{"formula": "Si(111) surface with each outermost Si atom capped by one H atom", "case": "surface Si atom (bonded to 3 Si, and to Br of the adsorbate; 0.1 Å below the adsorbate-free surface's top heavy atom) beside reacted Br2 (split into 2 × Br (on Si)), adsorbate coverage of 0.87 per nm²", "xc": "r2SCAN ΔSCF on r2SCAN+rVV10 geometries", "remark": "its lab check passed, but had no case like this; other products may be lower", "Si 2p3/2 core ionization energy (relative to the vacuum level of the surface with no adsorbate, calibrated using one experimental peak) [eV]": 104.73, "Si 2p3/2 relative binding energy (substrate line set to zero) [eV]": 0.74, "initial-state Si 2p3/2 chemical shift referenced to the substrate signal [eV]": 0.56, "relaxation contribution to the Si 2p3/2 chemical shift with respect to the substrate peak [eV]": 0.18}